CsNaI2 (space group P4/mmm) / PBEsol (remark: doubtful: the cell and its end members may not have kept one structure) / mixing energy relative to NaI and CsI in the Fm-3m structure: 109.7 meV atom⁻¹
NiCuAl (space group P3m1, no. 156) / PBEsol / directionally averaged resistivity–mean free path product: 8.728 10⁻¹⁶ Ω m² / basal-plane ρλ: 9.081 10⁻¹⁶ Ω m² / ρ × λ parallel to the c axis: 8.099 10⁻¹⁶ Ω m² / isotropic Poisson ratio (VRH): 0.328 / longitudinal wave speed cL in a polycrystal: 5.802 km s⁻¹ / S-wave velocity of the polycrystalline material: 2.933 km s⁻¹